LaNi$_{4}$Pt (Cmmm) by Meep, on r2SCAN -> 365 nm extinction ratio as a wire-grid polarizer 26.1 dB, wire grid polarizer transmission (365 nm) 66 %
ScOs$_{3}$B$_{2}$ (P6/mmm) by Meep, on r2SCAN -> 365 nm extinction ratio as a wire-grid polarizer 34.2 dB, wire grid polarizer transmission (365 nm) 65 %
CaCu$_{4}$As$_{3}$ (P4/mmm) by Meep, on r2SCAN -> 365 nm extinction ratio as a wire-grid polarizer 28.0 dB, wire grid polarizer transmission (365 nm) 65 %
Hf$_{6}$RuBi$_{2}$ (P$\bar{6}$2m) by Meep, on r2SCAN -> 365 nm extinction ratio as a wire-grid polarizer 31.4 dB, wire grid polarizer transmission (365 nm) 65 %
tetragonal PbPr2O2 (I4/mmm) by Meep, on r2SCAN -> 365 nm extinction ratio as a wire-grid polarizer 20.4 dB, wire grid polarizer transmission (365 nm) 69 %
ScMgSbTe (P6$_{3}$mc), gap: own, wavelength: 365, period: 100, width: 30, height: 150 by Meep, on r2SCAN+rVV10 -> 365 nm extinction ratio as a wire-grid polarizer 36.9 dB, wire grid polarizer transmission (365 nm) 64 %
Tl$_{3}$FeCl$_{5}$ (I4/mcm) by Meep, on r2SCAN with the gap of HSE06 -> 365 nm extinction ratio as a wire-grid polarizer 0.0 dB, wire grid polarizer transmission (365 nm) 96 %
Hf$_{3}$BN$_{2}$ (Immm) by Meep, on r2SCAN -> 365 nm extinction ratio as a wire-grid polarizer 17.4 dB, wire grid polarizer transmission (365 nm) 68 %
Ti$_{4}$CrBi$_{2}$ (I4/mcm) by Meep, on r2SCAN+rVV10 -> 365 nm extinction ratio as a wire-grid polarizer 39.0 dB, wire grid polarizer transmission (365 nm) 64 %
CuIn$_{3}$As$_{2}$Se$_{2}$ (P$\bar{4}$m2) by Meep, on r2SCAN+rVV10 -> 365 nm extinction ratio as a wire-grid polarizer 20.1 dB, wire grid polarizer transmission (365 nm) 70 %
LiBa2Ag3Bi4 (P-4m2) by Meep, on r2SCAN -> 365 nm extinction ratio as a wire-grid polarizer 27.1 dB, wire grid polarizer transmission (365 nm) 65 %
YIr2P (I41/amd), gap: HSE06, wavelength: 365, period: 100, width: 30, height: 150 by an index that was given by hand (remark: with an index that was given by hand) -> 365 nm extinction ratio as a wire-grid polarizer 33.1 dB, wire grid polarizer transmission (365 nm) 65 %, Re(ñ) of the film at 365 nm 2.83, extinction coefficient k of the film at 365 nm 2.65
LiMgCr$_{4}$Se$_{8}$ (F$\bar{4}$3m) by Meep, on r2SCAN -> 365 nm extinction ratio as a wire-grid polarizer 17.6 dB, wire grid polarizer transmission (365 nm) 70 %
Os$_{2}$TaAl (Fm$\bar{3}$m), gap: HSE06, wavelength: 365, period: 100, width: 30, height: 200 by Meep, on r2SCAN (remark: a lower bound) -> 365 nm extinction ratio as a wire-grid polarizer 65.8 dB
Y9In3O2 (P-3m1) by Meep, on r2SCAN -> 365 nm extinction ratio as a wire-grid polarizer 17.7 dB, wire grid polarizer transmission (365 nm) 63 %
Mg$_{14}$AgIn (P4/mmm) by Meep, on r2SCAN -> 365 nm extinction ratio as a wire-grid polarizer 20.8 dB, wire grid polarizer transmission (365 nm) 82 %